Calculated properties

[HSE06] InGaNAs in Cm, no. 8, (010)-oriented surface, film 5.5 angstroms in thickness: ionisation energy = 5.14 eV